Computed values

crystal; case; functional; remark; layer-resolved density of states at EF for cation layer 1 [per eV per cation]; layer-resolved density of states at EF for cation layer 2 [per eV per cation]; layer-resolved density of states at EF for cation layer 3 [per eV per cation]; layer-resolved density of states at EF for cation layer 4 [per eV per cation]; layer-resolved density of states at EF for cation layer 5 [per eV per cation]; layer-resolved density of states at EF for cation layer 6 [per eV per cation]
(001)-oriented o-ZrO2 (Pca2_1) between two shorted SrVO3(001) electrodes terminated by VO2 planes; 8 cation planes thick, cubic perovskite SrVO3 strained to fit the film, abrupt single-domain model, polarization counted from cubic fluorite, planes counted from the interface that the polarization points away from; r²SCAN+rVV10; "not checked against measurements; the electrode is strained by up to 6.3%; an electrode reconstructed"; 0.042; 0.0016; 0.00015; 1.7e-05; 2.3e-05; 0.00028
polar o-phase (Pca21) Hf0.5Zr0.5O2(001) with IrAl(110) top and bottom contacts shorted together; 8 cation planes thick, ordered alloy, CsCl-type IrAl strained to fit the film, abrupt single-domain model, polarization counted from cubic fluorite, planes counted from the interface that the polarization points away from; r²SCAN+rVV10; not checked against measurements; 0.050; 0.0018; 0.00015; 8.9e-06; 2.1e-05; 0.00027
slab of Pca2_1 ZrO2(001) in contact on both sides with the Ni face of short-circuited NiSi2(001) electrodes; 8 cation planes thick, fluorite-type NiSi2 strained to fit the film, abrupt single-domain model, polarization counted from cubic fluorite, planes counted from the interface that the polarization points away from; r²SCAN+rVV10; "not checked against measurements; the electrode is strained by up to 5.8%"; 0.042; 0.0022; 0.00012; 1.2e-05; 2.2e-05; 0.00030
orthorhombic (Pca2_1) Hf0.5Zr0.5O2(001) ferroelectric capacitor with Mo(110) electrodes at zero bias; 8 cation planes thick, ordered alloy, bcc Mo strained to fit the film, abrupt single-domain model, polarization counted from cubic fluorite, with 1 O removed for each outermost cation at its top interface, polarized toward the top interface, planes counted from the interface that the polarization points away from; r²SCAN+rVV10; not checked against measurements; 0.11; 0.0079; 0.00048; 8.7e-05; 0.00055; 0.0079
a shorted capacitor of polar (Pca21) Hf0.5Zr0.5O2 (001) between W(110) electrodes; 8 cation planes thick, ordered alloy, bcc W strained to fit the film, abrupt single-domain model, polarization counted from cubic fluorite, with 1/2 O added for each outermost cation at its top interface, polarized toward the top interface, planes counted from the interface that the polarization points away from; r²SCAN+rVV10; not checked against measurements; 0.098; 0.0064; 0.00032; 2.7e-05; 2.9e-05; 0.00035
short-circuited Al(111)/wurtzite AlN(0001)/Al(111) capacitor; 8 cation planes thick, fcc Al strained to fit the film, abrupt single-domain model, polarized from bottom to top, with one N moved from the film's outermost layer into the electrode at the bottom interface, one per 58 Å², neutral cell, planes counted from the interface that the polarization points away from; r²SCAN+rVV10; "not checked against measurements; an electrode reconstructed"; 0.0053; 0.00051; 5e-05; 8.7e-06; 3.5e-05; 0.00030
a shorted capacitor of polar (Pca21) Hf0.5Zr0.5O2 (111) between Ru(0001) electrodes; 6 cation planes thick, ordered alloy, hcp Ru strained to fit the film, abrupt single-domain model, polarization counted from cubic fluorite, with 1/2 H added for each outermost cation at its top interface, polarized away from the top interface, planes counted from the interface that the polarization points away from; r²SCAN+rVV10; not checked against measurements; 0.017; 0.00095; 6.8e-05; 0.00031; 0.0060; 0.12
a shorted capacitor of tetragonal (P4mm) PbTiO3 (001) between VN(001) electrodes; 17 cation planes thick, ending in TiO2, rock-salt VN strained to fit the film, abrupt single-domain model, planes counted from the interface that the polarization points away from; r²SCAN+rVV10; "not checked against measurements; the electrode is strained by up to 5.3%"; 0.027; 0.00083; 0.00076; 7.5e-05; 0.0035; 0.00026
short-circuited Al(111)/wurtzite Al0.67Sc0.33N(0001)/Al(111) capacitor; single-domain ordered alloy film of 6 cation planes, less abundant cation in zigzag chains, atomically sharp contacts to fcc aluminum strained to the film, first plane at the interface P points away from; r²SCAN+rVV10; "not checked against measurements; an electrode reconstructed"; 0.029; 0.0038; 0.00079; 0.0014; 0.0084; 0.069
wurtzite-phase GaN (0001) layer between two grounded Re (0001) contacts; 8 cation planes thick, hcp Re strained to fit the film, abrupt single-domain model, planes counted from the interface that the polarization points away from; r²SCAN+rVV10; not checked against measurements; 0.026; 0.0020; 0.00026; 7.1e-05; 0.00024; 0.0022
a shorted capacitor of polar (Pca21) ZrO2 (111) between Mo-ended MoN(0001) electrodes; 6 cation planes thick, NiAs-type MoN strained to fit the film, abrupt single-domain model, polarization counted from cubic fluorite, planes counted from the interface that the polarization points away from; r²SCAN+rVV10; "not checked against measurements; the film became distorted at an interface"; 0.046; 0.0026; 0.00018; 0.00043; 0.0096; 0.16
short-circuited Rh(111)/wurtzite Al0.67Sc0.33N(0001)/Rh(111) capacitor; single-domain ordered alloy film of 8 cation planes, less abundant cation in zigzag chains, atomically sharp contacts to fcc rhodium strained to the film, first plane at the interface P points away from; r²SCAN+rVV10; not checked against measurements; 0.030; 0.0042; 0.00047; 0.00011; 0.00029; 0.0012